monoclinic hafnia (P21/c), magnesium at the hafnium position (Mg_Hf)
functional: DFT-HSE06
remark: this charge state isn't settled
shortest Mg–O bond length, q = +2: 1.98 Å
Mg dopant offset from the lattice site at q = +2: 0.36 Å
shortest Mg–O bond length, q = +1: 2.02 Å
Mg dopant offset from the lattice site at q = +1: 0.44 Å
shortest Mg–O bond length, q = 0: 2.03 Å
Mg dopant offset from the lattice site at q = 0: 0.23 Å

zirconium dioxide (Pca21), magnesium in an interstitial position (Mg_i)
functional: DFT-r2SCAN
remark: this charge state isn't settled
shortest Mg–O bond length, q = -2: 1.92 Å

zircon-type hafnium silicate, magnesium at the hafnium position (Mg_Hf)
functional: DFT-HSE06
remark: this charge state isn't settled
shortest Mg–O bond length, q = -2: 2.12 Å
Mg dopant offset from the lattice site at q = -2: 0.00 Å

ferroelectric lithium tantalate (R3c), magnesium at the tantalum position (Mg_Ta)
functional: DFT-HSE06
remark: this charge state isn't settled
shortest Mg–O bond length, q = +3: 1.89 Å
Mg dopant offset from the lattice site at q = +3: 0.45 Å
shortest Mg–O bond length, q = +1: 1.88 Å
Mg dopant offset from the lattice site at q = +1: 0.55 Å
shortest Mg–O bond length, q = 0: 1.92 Å
Mg dopant offset from the lattice site at q = 0: 0.45 Å

tausonite (STO), magnesium at the strontium position (Mg_Sr)
functional: DD-RSH-CAM
shortest Mg–O bond length, q = +2: 2.09 Å
Mg dopant offset from the lattice site at q = +2: 0.59 Å
shortest Mg–O bond length, q = 0: 2.03 Å
Mg dopant offset from the lattice site at q = 0: 0.89 Å

HZO (Cmmm), magnesium at the zirconium position (Mg_Zr)
functional: DD-RSH-CAM
remark: this charge state isn't settled
shortest Mg–O bond length, q = -2: 2.14 Å
Mg dopant offset from the lattice site at q = -2: 0.00 Å

rutile (titanium dioxide), magnesium in an interstitial position (Mg_i)
functional: DD-RSH-CAM
shortest Mg–O bond length, q = +2: 1.86 Å
shortest Mg–O bond length, q = +1: 1.86 Å

α-quartz SiO2 (P3221), Mg on Si's site
functional: DD-RSH-CAM
remark: this charge state isn't settled
shortest Mg–O bond length, q = -2: 1.86 Å
Mg dopant offset from the lattice site at q = -2: 0.19 Å